First-principles data

When tetragonal BaO (P4₂/mnm, #136) is calculated with an optimally tuned hybrid (PBE-based, with a spin-orbit correction), the theoretical energy difference ΔE_g between the smallest direct and fundamental band gaps using the optimally tuned (OT) hybrid is 0.27 eV.